Calculated properties

crystal  symmetry  functional  result
V2Rh6Pt  C2/m, monoclinic  r²SCAN  main component Vzz of the EFG tensor at Pt -9.77 ×10²¹ V/m²; asymmetry parameter η of the Pt EFG tensor 0.03
CoAuTe2  R-3m, rhombohedral  r²SCAN  main component Vzz of the EFG tensor at Au -40.8 ×10²¹ V/m²; asymmetry parameter η of the Au EFG tensor 0.00
AgAuTeSe3  P21/m, monoclinic  r2SCAN+rVV10  main component Vzz of the EFG tensor at Au 21.6 ×10²¹ V/m²; asymmetry parameter η of the Au EFG tensor 0.04; Au NQCC (absolute value) 286 MHz; Au NQR frequency ν_NQR (highest line) 143 MHz
ordered Rb0.5Na0.5AuSe  Amm2, orthorhombic  r2SCAN+rVV10  main component Vzz of the EFG tensor at Au -45.6 ×10²¹ V/m²; asymmetry parameter η of the Au EFG tensor 0.04; Au NQCC (absolute value) 604 MHz; Au NQR frequency ν_NQR (highest line) 302 MHz